Simulation summary

compound & space group & case & theory & remark & result & experimental value \\
\hline
HfMn2Zn3 & P4/mmm, #123 & - & LDA & not the ground state & average DOS within approximately ±0.2 eV of the Fermi level 0.625 states/eV per atom; electron spin polarization in an energy window around EF -9.12 %; largest local spin magnetic moment μ_spin 2.708 Bohr magnetons & - \\
Y2AlSi & Amm2, #38 & - & r2SCAN+SOC & - & average DOS within approximately ±0.2 eV of the Fermi level 0.616 states/eV per atom; average vF 3.384 10⁵ m/s & - \\
Au5AgSb & P4/mmm, #123 & biaxially strained by -1.5% in the (100) plane & rSCAN & - & average DOS within approximately ±0.2 eV of the Fermi level 0.375 states/eV per atom & - \\
Hf3B4 & Immm, #71 & P = 5 GPa & LDA & doubtful: the average over energy may be far from the value at the Fermi level itself, and can even change the other way & average DOS within approximately ±0.2 eV of the Fermi level 0.398 states/eV per atom & - \\
Ba4Mg3Zn & P4/mmm, #123 & - & TM & - & average DOS within approximately ±0.2 eV of the Fermi level 0.881 states/eV per atom & - \\
VWIn & P3m1, #156 & - & r²SCAN & - & average DOS within approximately ±0.2 eV of the Fermi level 0.259 states/eV per atom; average vF 4.958 10⁵ m/s & - \\
AlB2-type molybdenum diboride & - & - & GGA-PBEsol & - & average DOS within approximately ±0.2 eV of the Fermi level 0.488 states/eV per atom; average vF 6.439 10⁵ m/s; GH 174.7 GPa; Young's modulus E in the Hill approximation 443.4 GPa; C11 618.5 GPa; C12 135.7 GPa & MoB2 (phase not stated): Young's modulus = 569 GPa \\
RuPd5 & C2/m & +1.6% uniaxial strain along [100], other dimensions held & r²SCAN & - & average DOS within approximately ±0.2 eV of the Fermi level 1.573 states/eV per atom; strain energy per atom 3.688 meV atom⁻¹; tension-positive uniaxial stress 4.895 GPa & - \\